DFT results

At the transition-state theory on r²SCAN+rVV10 (no better than guessing on published processes) level, the initial uptake of bis(ethylbenzene)molybdenum with no inhibitor on amorphous MoO3 with 4.1 OH per nm² (a model of molybdenum's native oxide) versus amorphous SiO2 with 4.1 OH per nm² (precursor at 10 Pa) (remark: this method missed its lab check on sticking probabilities; first steps on ideal surfaces, not a film's selectivity; one patch of a glass that a learned potential made; the limits are for a further step that takes 1 s or no time; the slab has a lower form; this approach missed its lab check on selectivity; uptake on SiO2 is rough; uptake on oxidised Mo may be too high) shows a lower limit of log10 of the uptake rate on oxidized Mo over that on SiO2 at 150 °C of 5.9, a lower limit of log10 of the uptake rate on oxidized Mo over that on SiO2 at 250 °C of 5.9, a lower limit of log10 of the uptake rate on oxidized Mo over that on SiO2 at 350 °C of 5.9, an upper estimate of the log10 relative uptake rate, surface-oxidized Mo versus SiO2, at 150 °C of 7.4, an upper estimate of the log10 relative uptake rate, surface-oxidized Mo versus SiO2, at 250 °C of 9.7 and an upper estimate of the log10 relative uptake rate, surface-oxidized Mo versus SiO2, at 350 °C of 11.3.